Sn(NMe2)4 adsorbed on W(110), with half a layer of O in threefold hollows (2×1), coverage 0.88 per nm², intact / rev-vdW-DF2 (remark: at best metastable, as a reacted form is lower in r2SCAN+rVV10) / min. d(N–W), adsorbate N to surface W: 2.33 angstrom